At the transition-state theory on rev-vdW-DF2//r2SCAN+rVV10 level, bis(ethylcyclopentadienyl)ruthenium adsorbed on a full inhibitor layer of 1,2,4-triazole (bound by triazole → C2H2N3* + ½ H2; 5.6 per nm²), less one molecule per cell, on clean TiN(100) (1.78 nm² surface unit cell, gas-phase pressure of 10 Pa) (remark: not checked against measurements; with estimated vibrations) shows a log10 of the equilibrium fractional coverage by the intact molecule, ignoring reactions (250 °C) of -6.8.

At the transition-state theory on r2SCAN+rVV10 level, H2 adsorbed on a full inhibitor layer of bis(dimethylamino)dimethylsilane (bound by SiMe2(NMe2)2 + H* → SiC4H12N* + C2H7N; 2.3 per nm²) on hydroxylated m-ZrO2(-111) with 4.5 × 10¹⁴ bridging OH/cm² (1.33 nm² surface unit cell, gas-phase pressure of 10 Pa) (remark: this method missed its lab check on layers' densities and losses) shows a log10 of the equilibrium fractional coverage by the intact molecule, ignoring reactions (250 °C) of -8.9.

At the transition-state theory on rev-vdW-DF2//r2SCAN+rVV10 level, trihydrido(trimethylamine)aluminium adsorbed on a full inhibitor layer of aniline (bound by aniline → C6H6N* + ½ H2; 1.9 per nm²), less one molecule per cell, on clean ruthenium (0001) surface (1.57 nm² surface unit cell, gas-phase pressure of 10 Pa) (remark: not checked against measurements; with estimated vibrations) shows a log10 of the equilibrium fractional coverage by the intact molecule, ignoring reactions (250 °C) of 0.0.

At the transition-state theory on HSE06-D3(BJ)//r2SCAN+rVV10 level, RuO4 adsorbed on a full inhibitor layer of trichloro(propyl)silane (bound by Si(nPr)Cl3 + H* → SiC3H7Cl2* + HCl; 2.6 per nm²), less one molecule per cell, on a-Si3N4 with 4.3 NH2/nm² and 4.3 NH/nm² (1.16 nm² surface unit cell, gas-phase pressure of 10 Pa) (remark: not checked against measurements; one patch of a glass that a learned potential made; the slab has a lower form; with estimated vibrations) shows a log10 of the equilibrium fractional coverage by the intact molecule, ignoring reactions (250 °C) of -7.5.

According to transition-state theory on rev-vdW-DF2//r2SCAN+rVV10, bis(ethylcyclopentadienyl)ruthenium adsorbed on a full inhibitor layer of bis(dimethylamino)dimethylsilane (bound by SiMe2(NMe2)2 → SiC6H17N2* + ½ H2; 2.0 per nm²), less one molecule per cell, on clean molybdenum (110) surface (1.54 nm² surface unit cell, gas-phase pressure of 10 Pa) (remark: not checked against measurements; with estimated vibrations) has a log10 of the equilibrium fractional coverage by the intact molecule, ignoring reactions (250 °C) of 0.0.

According to transition-state theory on rev-vdW-DF2//r2SCAN+rVV10, MoO2Cl2 adsorbed on a full inhibitor layer of aniline (bound by aniline + OH* → C6H6N* + H2O; 4.5 per nm²) on amorphous Al2O3 film surface with an areal OH density of 7.2/nm² (1.11 nm² surface unit cell, gas-phase pressure of 10 Pa) (remark: not checked against measurements; one patch of a glass that a learned potential made; the slab has a lower form; with estimated vibrations) has a log10 of the equilibrium fractional coverage by the intact molecule, ignoring reactions (400 °C) of -11.4.

According to transition-state theory on r2SCAN+rVV10, tetrakis(dimethylamido)hafnium adsorbed on a full inhibitor layer of CF3COOH (bound by CF3COOH → C2OF3* + O* + ½ H2; 3.4 per nm²), less one molecule per cell, on clean tungsten (110) surface (1.48 nm² surface unit cell, gas-phase pressure of 10 Pa) (remark: not checked against measurements; the adsorbed precursor is ionized, so this holds only at about one per cell; with estimated vibrations) has a log10 of the equilibrium fractional coverage by the intact molecule, ignoring reactions (250 °C) of -2.1.

At the transition-state theory on r2SCAN+rVV10 level, (tert-butyl)phosphine adsorbed on Cl-capped silicon (100)-(2×1) surface, one Cl on each atom of the dimers (1.18 nm² surface unit cell, gas-phase pressure of 10 Pa) (remark: not checked against measurements) shows a log10 of the equilibrium fractional coverage by the intact molecule, ignoring reactions (250 °C) of -9.8.

At the transition-state theory on r2SCAN+rVV10 level, HfCl4 adsorbed on amorphous MoO3 with 4.1 × 10¹⁴ OH/cm² (model of Mo native oxide) (1.46 nm² surface unit cell, gas-phase pressure of 10 Pa) (remark: not checked against measurements; one patch of a glass that a learned potential made) shows a log10 of the equilibrium fractional coverage by the intact molecule, ignoring reactions (250 °C) of -3.3.

According to transition-state theory on ωB97M-V//r2SCAN+rVV10, butanethiol adsorbed on amorphous SiO2 film surface with an areal OH density of 4.1/nm² (1.45 nm² surface unit cell, gas-phase pressure of 10 Pa) (remark: not checked against measurements; one patch of a glass that a learned potential made; the slab has a lower form) has a log10 of the equilibrium fractional coverage by the intact molecule, ignoring reactions (250 °C) of -5.1.

At the transition-state theory on ωB97M-V//r2SCAN+rVV10 level, dichlorobis(cyclopentadienyl)hafnium adsorbed on a full inhibitor layer of (dimethylamino)trimethylsilane (bound by SiMe3(NMe2) + H* → SiC3H9* + C2H7N; 2.5 per nm²), less one molecule per cell, on amorphous HfO2 film surface with an areal OH density of 6.7/nm² (1.19 nm² surface unit cell, gas-phase pressure of 10 Pa) (remark: not checked against measurements; one patch of a glass that a learned potential made; with estimated vibrations) shows a log10 of the equilibrium fractional coverage by the intact molecule, ignoring reactions (250 °C) of -2.7.

At the transition-state theory on optB88-vdW//r2SCAN+rVV10 level, H2O adsorbed on a full inhibitor layer of bis(dimethylamino)dimethylsilane (bound by SiMe2(NMe2)2 + H* → SiC4H12N* + C2H7N; 2.0 per nm²) on amorphous TiO2 film surface with an areal OH density of 4.1/nm² (1.46 nm² surface unit cell, gas-phase pressure of 10 Pa) (remark: r2SCAN+rVV10 missed its lab check on layers' densities and losses; one patch of a glass that a learned potential made) shows a log10 of the equilibrium fractional coverage by the intact molecule, ignoring reactions (250 °C) of -6.6.